4H-SiC (P63mc), N on C's site next to interstitial O, 4H polytype, charge 0, spin 1/2, on the quasi-cubic site of C, about Cs symmetry, nucleus: Si with 1 O at 1.62 Å, 2 C at 1.85 Å and 1 N at 1.95 Å, with the most spin by r2SCAN on HSE06 geometries (remark: this charge is never the stable one; the isotropic part lacks core polarization) => isotropic ²⁹Si hyperfine coupling a -276 MHz, axial ²⁹Si hyperfine coupling b (A∥ = a + 2b) -30.8 MHz
diamond cubic Si, interstitial arsenic atom, charge 0, spin 1/2, about Cs symmetry, nucleus: Si with 4 Si at 2.36 Å, 5.29 Å from the atom with the most spin, mean of 2 alike by HSE06 (remark: the isotropic part lacks core polarization) => isotropic ²⁹Si hyperfine coupling a -14.9 MHz, axial ²⁹Si hyperfine coupling b (A∥ = a + 2b) -1.02 MHz
beta-Si3N4, arsenic replacing nitrogen, charge -3, spin 1/2, on the N site with 3 Si at a mean 1.74 Å, about C1 symmetry, nucleus: Si with 4 N at 1.71 to 1.75 Å, 3.44 Å from the atom with the most spin by HSE06 (remark: this charge is never the stable one; the isotropic part lacks core polarization) => isotropic ²⁹Si hyperfine coupling a -12.3 MHz, axial ²⁹Si hyperfine coupling b (A∥ = a + 2b) -1.18 MHz
alpha-quartz SiO2 (P3221), C on O's site next to N on O's site, charge 0, spin 1/2, about C1 symmetry, nucleus: Si with 3 O at 1.61 to 1.63 Å and 1 N at 1.76 Å, 2.94 Å from the atom with the most spin by HSE06 (remark: the isotropic part lacks core polarization) => isotropic ²⁹Si hyperfine coupling a -8.26 MHz, axial ²⁹Si hyperfine coupling b (A∥ = a + 2b) -2.32 MHz